Simulation summary

Compound, Symmetry, Functional, Remark, Density of states within about 0.2 eV of the Fermi level [states/eV per atom], Spin polarisation near the Fermi level [%], Largest spin moment on one atom [μB], Magnetocrystalline anisotropy (positive for an easy axis) [meV/atom], Magnetocrystalline anisotropy per volume (positive for an easy axis) [MJ/m³], Orbital moment of the most magnetic element [μB]
VFe6Ir, P4/mmm, GGA-PBEsol, doubtful, 0.854, -15.14, 2.520, 0.023, 0.317, 0.067